{"formula": "CsCl-type NdCd", "case": "ε_biax = +2% in the (110) plane", "xc": "LAK", "volume [Å³/atom]": 34}
{"formula": "ordered GaP₀.₂Sb₀.₈", "sg": "No. 44", "xc": "PBEsol+D3", "volume [Å³/atom]": 27}
{"formula": "Ag2AlGaSe4", "sg": "I-4", "xc": "r2SCAN", "volume [Å³/atom]": 25}
{"formula": "ordered Si₀.₂₅Ge₀.₇₅O₂", "sg": "No. 5", "case": "uniaxial strain ∥ [010]: -1%", "xc": "PET-OMAD-S (machine-learned potential)", "volume [Å³/atom]": 15}
{"formula": "CrTaS₄", "sg": "No. 187", "case": "P = 0.5 GPa", "xc": "optB88-vdW", "volume [Å³/atom]": 18}
{"formula": "Sc4InN5", "sg": "I4/mmm", "case": "-0.75% biaxial strain in the (001) plane", "xc": "PBE", "volume [Å³/atom]": 12}
{"formula": "Y₂ScInN₄", "sg": "No. 10", "case": "ε_biax = -1% in the (010) plane", "xc": "PBEsol", "volume [Å³/atom]": 13}
{"formula": "ordered AlSe₀.₇₅S₀.₂₅", "sg": "No. 156", "xc": "r²SCAN+D4", "volume [Å³/atom]": 24}